compound	symmetry	functional	remark	result
In6NP2As3	P3m1	LC-ωPBE	-	calculated VBM–CBM gap 3.87 eV
BeHg<sub>4</sub>Se<sub>5</sub>	I-4	HSE06	-	atomic volume 26.3 Å³/atom
Ir<sub>4</sub>Sb<sub>4</sub>TeSe<sub>3</sub>	R3	r2SCAN	doubtful	average electron effective mass 0.45 m_e
TiCuGe	P4/nmm	SevenNet-l3i5 (machine-learned potential)	-	bulk modulus 135 GPa